Simulation summary

chalcopyrite CdSiAs2, interstitial H (H_i); HSE06 hybrid DFT; transition level (+/−) above E_v: 0.91 eV; transition level (+/−) below E_c: 0.52 eV
orthorhombic Li5CrCl8 (Cmmm, no. 65); r2SCAN with spin–orbit coupling; magnetocrystalline anisotropy K: 0.0020 MJ/m³; MAE: 0.0033 meV per magnetic atom
Y5Pd2Al (I4/mcm); r2SCAN meta-GGA; number of interstitial electrons per formula unit: 0.10
CaSb2O4 (C2/m); r2SCAN+rVV10 and r2SCAN; effective mass of the electron polaron: 1.9 m_e; polaronic hole mass: 3.2 m_e
cubic PbTe(110)/monoclinic Y2Si2O7(010); r2SCAN+rVV10 with HSE06 band edges (remark: this method missed its lab check); conduction-band edge of PbTe above that of Y2Si2O7: -3.29 eV
orthorhombic Ga2Te3 (Imm2, no. 44); r2SCAN+rVV10; one-dimensional r.m.s. amplitude of vibration of gallium atoms at 0 K: 0.047 Å; one-dimensional r.m.s. amplitude of vibration of tellurium atoms at 0 K: 0.043 Å
rhombohedral Ba2NiIr (R3m, no. 160); r2SCAN+rVV10; iridium electric field gradient (V_zz): 10.9 ×10²¹ V/m²; asymmetry parameter of the electric field gradient at Ir: 0.00
tetragonal ordered CuGa0.5Al0.5S2 (I-42m, no. 121); r2SCAN meta-GGA (remark: signs depend on the cell's orientation); SHG tensor component d14: 1.02 pm/V
Ti2MnCo (P4/mmm); r2SCAN with spin–orbit coupling; magnetocrystalline anisotropy K: -0.082 MJ/m³; MAE: -0.027 meV per magnetic atom
In0.5Ga0.5As0.25P0.75/In0.25Al0.75As0.375P0.625 heterostructure on a (001) GaAs substrate; HSE06 with spin–orbit coupling; conduction-band edge of In0.25Al0.75As0.375P0.625 above that of In0.5Ga0.5As0.25P0.75: 0.047 eV
orthorhombic Fe3Ni3Si2 (Pmmm, no. 47); r2SCAN with spin–orbit coupling; magnetocrystalline anisotropy K: 0.0041 MJ/m³; MAE: 0.0007 meV per magnetic atom
triclinic Li3Co2Fe2O8 (P-1, no. 2); r2SCAN+U; calculated E_g^dir: 1.42 eV
orthorhombic Ti6Nb5Au (Immm, no. 71), 197Au Mössbauer effect; r2SCAN meta-GGA; Au Mössbauer ΔE_Q: -0.12 mm/s; gold electric field gradient (V_zz): -1.07 ×10²¹ V/m²; asymmetry parameter of the electric field gradient at Au: 0.69
2H-CuFeO2; r2SCAN with spin–orbit coupling; MAE: 0.19 meV per magnetic atom
CaGe4O9 (C2); r2SCAN meta-GGA; one-dimensional r.m.s. amplitude of vibration of calcium atoms at 298 K: 0.096 Å; one-dimensional r.m.s. amplitude of vibration of germanium atoms at 298 K: 0.066 Å; one-dimensional r.m.s. amplitude of vibration of oxygen atoms at 298 K: 0.086 Å
tetragonal La2Pd2AsPO2 (P4mm, no. 99); r2SCAN meta-GGA; one-dimensional r.m.s. amplitude of vibration of lanthanum atoms at 0 K: 0.034 Å; one-dimensional r.m.s. amplitude of vibration of palladium atoms at 0 K: 0.042 Å; one-dimensional r.m.s. amplitude of vibration of arsenic atoms at 0 K: 0.043 Å; one-dimensional r.m.s. amplitude of vibration of phosphorus atoms at 0 K: 0.053 Å; one-dimensional r.m.s. amplitude of vibration of oxygen atoms at 0 K: 0.058 Å
CrVO4-type InPO4 (Cmcm), Al on In's site, in the growth that favours it most; r2SCAN with HSE06 band edges; defect formation energy of the 0 charge state for E_F at the valence band edge: 0.84 eV
orthorhombic Y11Co4Al9 (Cmmm, no. 65); r2SCAN meta-GGA; Weiss constant θ: 344 K
rhombohedral Fe3IrSi4 (R3, no. 146), 193Ir Mössbauer effect; r2SCAN meta-GGA; Ir Mössbauer ΔE_Q: 1.25 mm/s; iridium electric field gradient (V_zz): 8.07 ×10²¹ V/m²; asymmetry parameter of the electric field gradient at Ir: 0.11
tetragonal Sm4HoN5 (I4, no. 79); r2SCAN meta-GGA; heat of formation: -1.78 eV atom⁻¹
orthorhombic Y2CoIrGa (Imm2, no. 44); r2SCAN meta-GGA; Curie point: 147 K
monoclinic NiPdI4 (C2/m, no. 12); r2SCAN+U+rVV10 shifted to the HSE06 gap; refractive index in the long-wavelength limit: 2.96; optical dielectric constant: 8.92; refractive index at a wavelength of 589 nm: 2.70; optical birefringence (λ → ∞): 0.956; birefringence (λ = 589 nm): 1.750; direct optical absorption onset E_onset at 1 μm⁻¹: 1.03 eV
Ni4IrPd3 (I4/mmm); r2SCAN meta-GGA; Ir quadrupolar coupling constant C_Q (absolute value): 98.8 MHz; maximum iridium nuclear quadrupole resonance (NQR) frequency: 49.4 MHz
tetragonal ZnSnP2(100)/cubic InP(100), coincidence cell 2; r2SCAN+rVV10 with HSE06 band edges (remark: not checked against measurements); valence-band edge of ZnSnP2 above that of InP: 0.15 eV